DFT results

AgZnInSe$_{3}$ (Cm, monoclinic), neutral Zn vacancy (V$_\text{Zn}$), Zn-rich / r2SCAN / formation energy: 2.12 eV